ωB97M-V/C-PCM//B3LYP-D4 predicts that Si–Si bond rupture in aqueous medium with HF$_2$⁻ as the etching species (silicon represented by the cluster Si(SiH$_3$)(OH)F–SiH$_3$) (3 further explicit waters, etchant at 1 mol/L, associative path) (remark: this method missed its lab check) has a Gibbs energy of activation at 25 °C taken as the largest increase from the reactants or any preceding minimum of 51.0 kJ mol⁻¹ and a log10 of the pseudo-first-order Eyring rate constant per bond in s⁻¹ at 25 °C and 1 mol/L etchant of 3.9.

ωB97M-V/C-PCM//B3LYP-D4 predicts that the oxidation of the Si–H bond in the silicon cluster model SiH(SiH$_3$)$_2$–H by ClO⁻ in aqueous solution (3 further explicit waters, etchant at 1 mol/L, an alternative to the lowest path found, one-step oxidation) (remark: this method missed its lab check) has a Gibbs energy of activation at 25 °C taken as the largest increase from the reactants or any preceding minimum of 94.1 kJ mol⁻¹.

ωB97M-V/SMD//B3LYP-D4 predicts that the aqueous cleavage of the Si-N bond of Si(NHSiH3)2(NH2)-NHSiH3 (a cluster model of silicon nitride) by HF (3 further explicit waters, etchant at 1 mol/L, associative path) (remark: this method missed its lab check; probably overstates the barrier, as another protonated group would leave first; ωB97M-V's Si-N barriers are far below those from measured etch rates) has a Gibbs energy of activation at 25 °C taken as the largest increase from the reactants or any preceding minimum of 71.0 kJ mol⁻¹, a log10 of the pseudo-first-order Eyring rate constant per bond in s⁻¹ at 25 °C and 1 mol/L etchant of 0.4 and a decimal logarithm of the second-order Eyring rate coefficient per bond in dm³ mol⁻¹ s⁻¹ at 25 °C and infinite dilution of 8.1.

PBE0-D3(BJ)/SMD//B3LYP-D4 gives neutral aqueous hydrolysis of Si(CH$_3$)(NH$_2$)$_2$–NHSiH$_3$ (a cluster mimicking SiCN) at the Si–N bond (3 further explicit waters, in pure water, associative path) (remark: this method missed its lab check; ωB97M-V's Si-N barriers are far below those from measured etch rates) a Gibbs energy of activation at 25 °C taken as the largest increase from the reactants or any preceding minimum of 71.5 kJ mol⁻¹ and a decadic logarithm of the Eyring–Polanyi rate per bond in s⁻¹ at 25 °C in neat water of 0.3.